DFT results

cubic Ta2Si (tantalum silicide) (Fm-3m, No. 225), Si-site P, 1 in 8
functional: GGA-PBE
electronic DOS in a window of about ±0.4 eV centered on the Fermi energy: 0.688 states/eV per atom

fcc Au(1 1 1) slab, 9.4 Å film
functional: WC
electronic DOS in a window of about ±0.2 eV centered on the Fermi energy: 0.312 states/eV per atom

orthorhombic intermetallic HfV3 (Cmmm, No. 65)
functional: PET-OMAD-S (machine-learned potential)
heat of formation: 0.17 eV atom⁻¹

In3AlS6 (R3)
functional: r²SCAN
calculated band gap: 1.51 eV

Sn2SeSTe2, sheet
functional: r2SCAN+D3(BJ)
remark: doubtful: it includes the strain energy of another functional's geometry
enthalpy of mixing from the two-dimensional end members SnSeTe and SnSTe of the same structure type: 2.019 meV atom⁻¹

SnSi7Ge8 (F-43m)
functional: MACE-MPA-0 (machine-learned potential)
VRH shear modulus G: 37.02 GPa
Young's modulus (Voigt–Reuss–Hill average): 94.42 GPa
elastic tensor component C11: 106.1 GPa
elastic tensor component C12: 52.06 GPa
elastic tensor component C44: 45.70 GPa
VRH Poisson's ratio: 0.275

monoclinic NaHS (P21/m, No. 11)
functional: LDA
mean atomic volume: 15.5 Å^3/atom

ordered HfPtSe3.5S0.5, 2D sheet
functional: GGA-PBEsol
enthalpy of mixing from the two-dimensional end members HfPtSe4 and HfPtS4 of the same structure type: 4.792 meV atom⁻¹